Calculated properties

Q: What does r²SCAN+rVV10 give for polar orthorhombic (Pca21) HfO2 with Lu on 12.5% of the cation sites and Nb on 12.5% of the cation sites (stress-free, one quasi-random Hf24Lu4Nb4O64 cell) (remark: not checked against measurements)?
A: The Hill-averaged bulk modulus is 211 GPa and the Hill-averaged shear modulus is 113 GPa.

Task: estimate the DFT (PBEsol) result for Ce-doped polar orthorhombic HfO2 (Pca2₁) with Ce on 3.12% of cation sites (zero pressure, one Hf31CeO64 SQS) (remark: not checked against measurements).
Answer: Hill-averaged bulk modulus 219 GPa and Hill-averaged shear modulus 111 GPa

Task: estimate the DFT-LDA result for polar o-Hf0.5Zr0.5O2 co-doped on the cation sublattice with Y (3.12%) and Ta (3.12%) (zero pressure, one Hf15Zr15YTaO64 SQS) (remark: not checked against measurements).
Answer: Hill-averaged bulk modulus 229 GPa and Hill-averaged shear modulus 114 GPa

Q: What does DFT-LDA give for B-substituted polar orthorhombic ZrO2 with B on 12.5% of cation sites and 3.12% of the O sites vacant to compensate it (zero pressure, one Zr28B4O62 SQS) (remark: not checked against measurements; the polar phase is strongly distorted)?
A: The Hill-averaged bulk modulus is 179 GPa and the Hill-averaged shear modulus is 76 GPa.

Q: What does DFT (PBEsol) give for Ga-substituted polar orthorhombic Hf0.75Zr0.25O2 with Ga on 6.25% of cation sites and 1.56% of the O sites vacant to compensate it (zero pressure, one Hf23Zr7Ga2O63 SQS) (remark: not checked against measurements)?
A: The Hill-averaged bulk modulus is 202 GPa and the Hill-averaged shear modulus is 95 GPa.

Q: What does r²SCAN+rVV10 give for polar orthorhombic (Pca21) Hf0.5Zr0.5O2 with Lu on 12.5% of the cation sites and Nb on 12.5% of the cation sites (stress-free, one quasi-random Hf12Zr12Lu4Nb4O64 cell) (remark: not checked against measurements)?
A: The Hill-averaged bulk modulus is 202 GPa and the Hill-averaged shear modulus is 108 GPa.

Q: What does r²SCAN+rVV10 give for samarium-doped HfO2, monoclinic P21/c polymorph, 12.5% cation-site substitution, 3.12% of O sites vacant as compensation (zero pressure, one Hf28Sm4O62 SQS) (remark: not checked against measurements)?
A: The Hill-averaged bulk modulus is 187 GPa and the Hill-averaged shear modulus is 91 GPa.

Q: What does r²SCAN+rVV10 give for tetragonal P42/nmc ZrO2 with Ce substituting 3.12% of the cations (zero pressure, one Zr31CeO64 SQS) (remark: not checked against measurements)?
A: The Hill-averaged bulk modulus is 194 GPa and the Hill-averaged shear modulus is 78 GPa.

Task: estimate the r²SCAN+rVV10 result for monoclinic HfO2, space group P21/c, with Ge substituted on 25% of the cation sublattice (zero pressure, one Hf24Ge8O64 SQS) (remark: not checked against measurements; the monoclinic phase is strongly distorted).
Answer: Hill-averaged bulk modulus 208 GPa and Hill-averaged shear modulus 79 GPa

Q: What does DFT (r2SCAN) give for Ce-doped polar orthorhombic HfO2 (Pca2₁) with Ce on 9.38% of cation sites (zero pressure, one Hf29Ce3O64 SQS) (remark: not checked against measurements)?
A: The Hill-averaged bulk modulus is 215 GPa and the Hill-averaged shear modulus is 109 GPa.

Q: What does r²SCAN+rVV10 give for polar orthorhombic (Pca2_1) ZrO2, La on 12.5% of cation sites, Ge on 6.25% of cation sites, compensating O vacancies on 3.12% of O sites (zero pressure, one Zr26La4Ge2O62 SQS) (remark: not checked against measurements; the polar phase is strongly distorted; a more distorted form of the stress-free polar phase is lower)?
A: The Hill-averaged bulk modulus is 166 GPa and the Hill-averaged shear modulus is 71 GPa.

Q: What does r²SCAN+rVV10 give for charge-compensated Fe-doped tetragonal Hf0.5Zr0.5O2 (P42/nmc) with Fe on 18.8% of cation sites and vacancies on 4.69% of O sites (zero pressure, one Hf13Zr13Fe6O61 SQS) (remark: not checked against measurements; the tetragonal cell is distorted, and is tetragonal only on average)?
A: The Hill-averaged bulk modulus is 182 GPa and the Hill-averaged shear modulus is 75 GPa.

Task: estimate the DFT (r2SCAN) result for Sc-substituted polar orthorhombic Hf0.5Zr0.5O2 with Sc on 6.25% of cation sites and 1.56% of the O sites vacant to compensate it (zero pressure, one Hf15Zr15Sc2O63 SQS) (remark: not checked against measurements).
Answer: Hill-averaged bulk modulus 211 GPa and Hill-averaged shear modulus 105 GPa

Q: What does r²SCAN+rVV10 give for monoclinic (P21/c) ZrO2 with S on 3.12% of the anion sites (supercell of Zr32O62S2, σ_ij = 0 for all components) (remark: not checked against measurements)?
A: The Hill-averaged bulk modulus is 173 GPa and the Hill-averaged shear modulus is 93 GPa.

Q: What does r²SCAN+rVV10 give for the monoclinic P21/c phase of ZrO2 with 6.25 cat.% Y, a compensating O-vacancy site fraction of 1.56% and an uncompensated one of 1.56% (zero pressure, one Zr30Y2O62 SQS) (remark: not checked against measurements)?
A: The Hill-averaged bulk modulus is 173 GPa and the Hill-averaged shear modulus is 84 GPa.

Task: estimate the DFT (r2SCAN) result for polar o-ZrO2 co-doped on the cation sublattice with Zn (3.12%) and Mo (3.12%) (zero pressure, one Zr30ZnMoO64 SQS) (remark: not checked against measurements).
Answer: Hill-averaged bulk modulus 165 GPa and Hill-averaged shear modulus 95 GPa

Task: estimate the hybrid DFT (HSE06) result for polar orthorhombic (Pca21) HfO2 with Gd on 6.25% of the cation sites, Sc on 6.25% of the cation sites and compensating vacancies on 3.12% of the O sites (stress-free, one quasi-random Hf28Gd2Sc2O62 cell) (remark: not checked against measurements).
Answer: Hill-averaged bulk modulus 208 GPa and Hill-averaged shear modulus 100 GPa

Task: estimate the DFT-LDA result for polar orthorhombic (Pca2_1) ZrO2, Gd on 6.25% of cation sites, Sc on 6.25% of cation sites, compensating O vacancies on 3.12% of O sites (zero pressure, one Zr28Gd2Sc2O62 SQS) (remark: not checked against measurements; a more distorted form of the stress-free polar phase is lower).
Answer: Hill-averaged bulk modulus 218 GPa and Hill-averaged shear modulus 88 GPa

Task: estimate the DFT (r2SCAN) result for polar orthorhombic (Pca2_1) ZrO2, Al on 3.12% of cation sites, Gd on 3.12% of cation sites, compensating O vacancies on 1.56% of O sites (zero pressure, one Zr30AlGdO63 SQS) (remark: not checked against measurements).
Answer: Hill-averaged bulk modulus 192 GPa and Hill-averaged shear modulus 93 GPa

Q: What does r²SCAN+rVV10 give for monoclinic (P21/c) Hf0.5Zr0.5O2 with C on 12.5% of the cation sites (stress-free, one quasi-random Hf14Zr14C4O64 cell) (remark: not checked against measurements)?
A: The Hill-averaged bulk modulus is 170 GPa and the Hill-averaged shear modulus is 77 GPa.

Task: estimate the r²SCAN+rVV10 result for polar orthorhombic (Pca2_1) Hf0.5Zr0.5O2, Y on 6.25% of cation sites, Ce on 3.12% of cation sites, compensating O vacancies on 1.56% of O sites (zero pressure, one Zr15Hf14Y2CeO63 SQS) (remark: not checked against measurements).
Answer: Hill-averaged bulk modulus 212 GPa and Hill-averaged shear modulus 103 GPa

Task: estimate the r²SCAN+rVV10 result for baddeleyite-type (P21/c) HfO2 with Si substituting 3.12% of the cations and uncompensated vacancies on 3.12% of the O sites (zero pressure, one Hf31SiO62 SQS) (remark: not checked against measurements).
Answer: Hill-averaged bulk modulus 197 GPa and Hill-averaged shear modulus 96 GPa

Task: estimate the DFT (r2SCAN) result for Er-substituted polar orthorhombic HfO2 with Er on 18.8% of cation sites and 4.69% of the O sites vacant to compensate it (zero pressure, one Hf26Er6O61 SQS) (remark: not checked against measurements; the polar phase is strongly distorted).
Answer: Hill-averaged bulk modulus 208 GPa and Hill-averaged shear modulus 90 GPa

Task: estimate the DFT (r2SCAN) result for polar orthorhombic (Pca2_1) Hf0.5Zr0.5O2, Y on 6.25% of cation sites, Gd on 6.25% of cation sites, compensating O vacancies on 3.12% of O sites (zero pressure, one Hf14Zr14Y2Gd2O62 SQS) (remark: not checked against measurements).
Answer: Hill-averaged bulk modulus 201 GPa and Hill-averaged shear modulus 89 GPa